Computed values

r2SCAN run on TbNi2B2C in I4/mmm (remark: 4f moments left out) finished: total magnetic moment per atom = 0.00 μ_B/atom